Simulation summary

Ru(0001) whose terrace holds 1.0 F atoms per nm², etch step *RuO2F + *F → RuO2F2(g) (the Ru is an adatom, and takes F from the terrace), lateral cell area of 1.01 nm² / r2SCAN+rVV10 / ruthenium-fluorine distance in the transition-state geometry, for the bond that forms: 2.67 Å / length of the shortest of 3 scissile Ru-F bonds in the transition-state geometry: 2.62 Å / length of the longest of 3 scissile Ru-F bonds in the transition-state geometry: 4.51 Å / lower bound for the TS imaginary mode (magnitude): 102 1/cm